DFT results

RPBE + transition-state theory with r2SCAN vibrations gives W–vacancy pair on the Si sublattice in pentatungsten trisilicide (W5Si3) (space group I4/mcm) (remark: the same calculation in r2SCAN missed its lab check on diffusion in compounds; a lower path may exist) a log10 of the basal-plane defect diffusion coefficient in cm²/s at 300 °C of -43.2.

B2GP-PLYP-D3(BJ)//ωB97X-D3(BJ) gives gaseous TeO2Br2 (name: dibromodioxotellurium) (remark: not checked against measurements) a vertical IP of 11.47 eV, an adiabatic ionization energy of 10.79 eV, an EA_vert of 2.46 eV, an electron affinity (adiabatic) of 3.74 eV and a vertical photodetachment energy of the anion of 4.45 eV.

ωB97M-V//ωB97X-D3(BJ) gives gaseous HfCl2(OSiMe3) (name: dichloro(trimethylsiloxo)hafnium) (remark: not checked against measurements) an adiabatic ionization potential with rearrangement of the cation of 6.46 eV.

RPBE ΔSCF on r2SCAN+rVV10 geometries predicts that a C atom (bonded to H and 2 C) of intact adsorbed hexafluoroacetylacetone (enol) on Mo(110)-(2×1) with 0.5 ML of O in threefold hollow sites (coverage 0.89 per nm²) (remark: its lab check passed, but had no case like this; at best metastable, as a reacted form is lower) has a C 1s core-level binding energy relative to E_F (calibrated against one experimental peak) of 284.18 eV.